Bi1 F1 S1 (space group P4/nmm, tetragonal) by HSE06 => theoretical minimum direct band gap 2.25 eV